| Crystal | Case | Method | Remark | Result |
|---|---|---|---|---|
| pristine Au(111) | ordered monolayer of the phosphonic acid C12H24F3O3P (R-PO(OH)2 → RPO3H* + ½ H2, R = 12,12,12-trifluorododecyl), molecular coverage 4.58 nm⁻², 1 per periodic cell | optB88-vdW on rev-vdW-DF2 geometries | not checked against measurements; without the herringbone reconstruction | energy of reaction per attached molecule starting from the unfunctionalised substrate and the gas (negative if downhill) -2.00 eV |
| reactant adduct in the vapor-phase ligand-exchange step RuHCl₃ + BH₃ → RuH₂Cl₂ + BH₂Cl | calculated as a singlet | r2SCAN-D4//ωB97X-D3(BJ) | not checked against measurements; a ground state's spin is unsure | 298 K enthalpy referenced to the isolated reactants -78.4 kJ mol⁻¹ |